| crystal | space group | method | calculated band gap [eV] |
|---|---|---|---|
| TaFeGa | P-62m, hexagonal | r²SCAN | 0.0 |
| ordered Zr₀.₅Ti₀.₅Cu | Fm-3m, cubic | r²SCAN | 0.0 |
| C₁₅H₁₇N₃ | P-1, triclinic | HSE06 | 3.5 |
| SrSF | C2/m, monoclinic | r²SCAN | 3.0 |
| Mg₃Pt₂AuGa₃ | P-62m, hexagonal | r²SCAN | 0.0 |
| Fe₂Pd₉Te | P4/mmm, tetragonal | HSE06 | 0.0 |
| Ba₂HfMoO₆ | I4/mmm, tetragonal | HSE06 | 0.9 |
| Sc2Hf4Ga3N3 | C2/c | HSE06 | 0.0 |
| C18H14Cl2OTi | P-1 | HSE06 | 3.2 |
| C₁₂H₁₁FeNO₅S | P-1, triclinic | HSE06 | 3.9 |
| AuZr4N3 | P63/mmc | HSE06 | 0.0 |
| RhPtAgIn | F-43m, cubic | r²SCAN | 0.0 |
| La₄NBrCl₄ | C2/m, monoclinic | HSE06 | 0.0 |
| Na₂BaPbBr₆ | R3, rhombohedral | HSE06 | 4.7 |
| C₃H₁₄AgClN₆OS₃ | P-1, triclinic | HSE06 | 4.1 |
| CsLiCdF₄ | P2₁/m, monoclinic | r²SCAN | 5.2 |